Sn4In2NiSc2 (100) surface in Cmmm, 4.2 Å slab; HISS; electron work function 4.3 eV